Sr2Pt3InGa4 (P-4m2) | r2SCAN | DOS at the Fermi level: 0.48 per eV per atom
CaMg2Zn (P4/nmm) | r2SCAN | DOS at the Fermi level: 0.48 per eV per atom
Cr6Rh5Ir (Immm) | r2SCAN | DOS at the Fermi level: 1.05 per eV per atom
Sc2AlB2 (Cmmm) | r2SCAN | DOS at the Fermi level: 0.26 per eV per atom
DyNi4Au (F-43m) | r2SCAN | DOS at the Fermi level: 0.82 per eV per atom
La2InSi2 (P4/mbm) | r2SCAN | DOS at the Fermi level: 0.45 per eV per atom
Ag2GaGeSe4 (I-4) | r2SCAN+rVV10 | DOS at the Fermi level: 0.51 per eV per atom
Ti4Ta2Ge3C3 (C2/c) | r2SCAN | DOS at the Fermi level: 0.38 per eV per atom
PdPt9Ga2 (P4/mmm) | r2SCAN | DOS at the Fermi level: 0.90 per eV per atom
Ba3BiO6 (P21/c) | r2SCAN | DOS at the Fermi level: 0.39 per eV per atom
Sr3ScSn6 (R-3c) | r2SCAN | DOS at the Fermi level: 0.55 per eV per atom
FeNi3Al (C2/m) | r2SCAN | DOS at the Fermi level: 0.78 per eV per atom